| crystal | symmetry | case | theory | result | measured |
|---|---|---|---|---|---|
| VS | P63/mmc | (21-30) surface | r2SCAN | surface formation energy 1.43 J m⁻² | - |
| hexagonal HfPt | P63/mmc, #194 | - | r2SCAN | calculated density 15.36 g/cc; energy above the convex hull of competing phases 243 meV/atom; E_coh 7.00 eV/atom; DOS at EF 0.65 per eV per atom | - |
| orthorhombic Si7C7H4 | Amm2, #38 | - | the study of doping limits (r²SCAN+rVV10, against HSE06's band edges) | p-type pinning energy relative to the VBM -0.01 eV; n-type doping limit below the conduction band minimum -1.12 eV | - |
| KNbN2 | C2/c | - | HSE06 | computed VBM–CBM gap 3.10 eV | - |
| orthorhombic LiCl·H2O | Cmcm, #63 | - | r²SCAN+rVV10 | calculated density 1.57 g/cc; energy above the convex hull of competing phases 50 meV/atom; E_coh 3.56 eV/atom | LiCl(H2O) (tetragonal): density = 1.78 g/cm³ |
| orthorhombic ordered Hg0.25Cd0.75Te(011) slab | Amm2, #38 | - | r²SCAN+rVV10 | surface formation energy 0.20 J m⁻² | - |
| FeCo5Ge3 | P63/mcm | - | r2SCAN | shear modulus 57 GPa; tensile modulus 156 GPa | - |
| Ho3As5O12 | R3 | - | HSE06 | ΔEf -2.22 eV/atom | - |
| orthorhombic NiAl | Pnma, #62 | - | r2SCAN | calculated density 5.98 g/cc; E_coh 4.69 eV/atom; DOS at EF 0.337 per eV per atom | NiAl (Pm-3m): density = 5.869 g/cm³ |
| monoclinic LiHgBO3 | C2/c, #15 | - | r2SCAN | atomic volume 11.7 Å^3/atom | - |
| La6Ce3N10 | Cm | - | r2SCAN | shear modulus 29 GPa; tensile modulus 80 GPa | - |
| tetragonal Sm5TlSi2 | I4/mcm, #140 | - | r²SCAN+rVV10 | elongation of the Wulff shape 1; flatness of the minimum-surface-energy crystal shape 1.08; percentage area of the main crystallographic form in the equilibrium habit 23 %; mean surface energy of the equilibrium morphology 1.24 J m⁻²; formation energy of a 5-nanometer particle -0.408 eV/atom; particle sphericity from the Wulff construction 0.98 | - |